ZrTiN2 (P4/mmm), neutral Zr vacancy, 32-atom cell by PBE => mean outward relaxation of the nearest neighbours around the defect 0.011 Å, max. displacement of host atoms 0.119 Å